Computed values

We ran r2SCAN on K2CoH5 (P4/mmm) and found that its formation energy per atom is -0.2 eV per atom.

We ran r2SCAN+rVV10 on BaCaMg4Bi4 (P2/m) and found that its formation energy per atom is -0.7 eV per atom.